VTiTaC<sub>3</sub> (space group I4mm) (+0.8% equibiaxial strain in (001)) was studied in PBEsol, where its relative change in the (001) interplanar spacing equals -0.305 %.
Within PBEsol, NdPd2Si2 (space group I4/mmm) (+1.6% biaxial strain in the (001) plane) is found to have a relative change in the (001) interplanar spacing of -1.573 %.
Within PBEsol, ordered In<sub>0.5</sub>Sc<sub>0.5</sub>N (space group P-4m2) (+0.5% equibiaxial strain in (001)) is found to have a relative change in the (001) interplanar spacing of -0.745 %.
LaYAl2O6 (space group I-42m) (+1.5% biaxial strain in the (001) plane) was studied in PBE, where its relative change in the (001) interplanar spacing equals -1.070 %.
Within PBE, Sr2HfTiO6 (space group I4/m) (+2.25% biaxial strain in the (001) plane) is found to have a relative change in the (001) interplanar spacing of -1.279 %.
CuAu-ordered GaAs<sub>0.5</sub>P<sub>0.5</sub> (-4.5% equibiaxial strain in (001)) was studied in PBEsol, where its relative change in the (001) interplanar spacing equals 3.927 %.
Within r2SCAN, ordered Sr<sub>0.5</sub>Ca<sub>0.5</sub>HfO<sub>3</sub> (space group I-42m) (-2.4% equibiaxial strain in (001)) is found to have a relative change in the (001) interplanar spacing of 1.248 %.
ordered Sn<sub>0.2</sub>Si<sub>0.3</sub>Ge<sub>0.5</sub> (space group I-4m2) (+1.2% equibiaxial strain in (001)) was studied in PBEsol, where its relative change in the (001) interplanar spacing equals -1.014 %.
Within LDA, stannite Cu<sub>2</sub>ZnGeTe<sub>4</sub> (+1.6% equibiaxial strain in (001)) is found to have a relative change in the (001) interplanar spacing of -1.962 %.
Within PBEsol, Li<sub>2</sub>Ag<sub>3</sub> (space group I4/mmm) (+2.4% equibiaxial strain in (001)) is found to have a relative change in the (001) interplanar spacing of -2.418 %.
Co<sub>3</sub>Cu<sub>3</sub>Cd<sub>2</sub>N<sub>2</sub> (space group P-4m2) (+2.4% equibiaxial strain in (001)) was studied in PBE, where its relative change in the (001) interplanar spacing equals -2.201 %.
Within PBEsol, RhCuAl<sub>2</sub> (space group P4/mmm) (-2% equibiaxial strain in (001)) is found to have a relative change in the (001) interplanar spacing of 2.806 %.
Within PBEsol, RuNiAl<sub>2</sub> (space group P4/mmm) (-1% equibiaxial strain in (001)) is found to have a relative change in the (001) interplanar spacing of 0.781 %.
LiBGeO<sub>4</sub> (space group I-4) (+1.2% equibiaxial strain in (001)) was studied in PBEsol, where its relative change in the (001) interplanar spacing equals -1.182 %.
PdPb<sub>2</sub> (space group I4/mcm) (-1% equibiaxial strain in (001)) was studied in r2SCAN, where its relative change in the (001) interplanar spacing equals 1.112 %.
Within PBE, NaCrN<sub>2</sub> (space group I-42d) (+1.6% equibiaxial strain in (001)) is found to have a relative change in the (001) interplanar spacing of -1.842 %.
Within PBEsol, β-tin (space group I4<sub>1</sub>/amd) (-2% equibiaxial strain in (001)) is found to have a relative change in the (001) interplanar spacing of 1.153 %.
Within PBEsol, Ca<sub>3</sub>Cu<sub>2</sub>FeO<sub>6</sub> (space group P4/mmm) (+1.5% equibiaxial strain in (001)) is found to have a relative change in the (001) interplanar spacing of -0.632 %.
LiInO<sub>2</sub> (lithium indium oxide) (space group I4<sub>1</sub>/amd) (-3.6% equibiaxial strain in (001)) was studied in PBEsol, where its relative change in the (001) interplanar spacing equals 8.217 %.
Within PBE, Cu2PbGeSe4 (space group I-4) (-4.5% biaxial strain in the (001) plane) is found to have a relative change in the (001) interplanar spacing of 5.934 %.
Within PBEsol, NiSi<sub>2</sub> (nickel disilicide) (space group I4/mcm) (+0.8% equibiaxial strain in (001)) is found to have a relative change in the (001) interplanar spacing of -0.456 %.
Within LDA, Fe2CoNi (space group P4/mmm) (-0.5% biaxial strain in the (001) plane) is found to have a relative change in the (001) interplanar spacing of 0.526 %.
Within r2SCAN, PbSrNb<sub>2</sub>O<sub>6</sub> (space group P4/mmm) (-2.4% equibiaxial strain in (001)) is found to have a relative change in the (001) interplanar spacing of 1.682 %.
Within PBE+D3(BJ), GaVS<sub>2</sub>Se<sub>2</sub> (space group P-4m2) (-4.5% equibiaxial strain in (001)) is found to have a relative change in the (001) interplanar spacing of 2.858 %.
t-hafnium oxide (-1% equibiaxial strain in (001)) was studied in PBEsol, where its relative change in the (001) interplanar spacing equals 0.448 %.
Ta2Nb2CN3 (space group I4/mmm) (+3% biaxial strain in the (001) plane) was studied in r2SCAN, where its relative change in the (001) interplanar spacing equals -1.244 %.
Within PBEsol, ordered PbZr<sub>0.5</sub>Ti<sub>0.5</sub>O<sub>3</sub> (space group P4mm) (-1.5% equibiaxial strain in (001)) is found to have a relative change in the (001) interplanar spacing of 2.761 %.
Within PBEsol, YBaCuRuO<sub>5</sub> (space group P4mm) (-0.8% equibiaxial strain in (001)) is found to have a relative change in the (001) interplanar spacing of 0.841 %.
tetragonal perovskite CsAgF<sub>3</sub> (+3% equibiaxial strain in (001)) was studied in PBE, where its relative change in the (001) interplanar spacing equals -1.493 %.
Within PBEsol, ordered Rb<sub>0.5</sub>K<sub>0.5</sub>MgF<sub>3</sub> (space group P4/mmm) (-0.8% equibiaxial strain in (001)) is found to have a relative change in the (001) interplanar spacing of 0.526 %.
Within r2SCAN, Hf<sub>4</sub>N<sub>3</sub> (space group I4/mmm) (-0.5% equibiaxial strain in (001)) is found to have a relative change in the (001) interplanar spacing of 0.346 %.
Si<sub>2</sub>CGe (space group P-4m2) (+2% equibiaxial strain in (001)) was studied in PBE, where its relative change in the (001) interplanar spacing equals -1.654 %.